Calculated properties

With transition-state theory on r2SCAN+rVV10, we obtain for the reaction Si-O + HCl → Si-Cl + H-O of one molecule with one Si-O bond in low-density SiO2 glass (one bond chosen as representative, 1.62 Å long, coordination 4 O at the attacked Si and 2 Si at the leaving O, angle at that O 129°) (remark: not checked against measurements; the glass is a bond-switching model; may be several orders of magnitude too high; no tunnelling or back reaction) a log10 of the rate constant in s⁻¹ (once the molecule is beside the bond, 25 °C) of -20.8 and a log10 of the rate per bond in s⁻¹ (in equilibrium with the gas at 1 bar, 25 °C) of -23.1.

Calculations on a surface O atom (bonded to 2 Hf, and to Ge of the adsorbate; 0.1 Å above the adsorbate-free surface's top heavy atom) beside reacted GeCl4 (split into Cl3Ge (on Hf and O) and Cl (on Hf)) on clean (-111)-oriented monoclinic HfO2 surface (at a coverage of 0.76/nm²) with r2SCAN ΔSCF on r2SCAN+rVV10 geometries (remark: its lab check passed, but had no case like this; other products may be lower) yield a core-level O 1s binding energy (from the vacuum level of the adsorbate-free surface, calibrated to one measured line) of 536.81 eV, a core-level O 1s binding-energy shift (relative to the substrate's own line) of 1.32 eV, an initial-state part of the O 1s shift (relative to the substrate's own line) of 0.98 eV and a final-state (screening) part of the O 1s shift (relative to the substrate's own line) of 0.34 eV.